DFT results

| formula | symmetry | theory | P-wave modulus M as provided to AMSET [GPa] |
|---|---|---|---|
| ordered AlSb<sub>0.5</sub>As<sub>0.5</sub> | I-42d | strained cells' stresses (r²SCAN+rVV10) | 117 |
| Cu<sub>2</sub>AlBS<sub>4</sub> | I-4 | strained cells' stresses (r²SCAN) | 170 |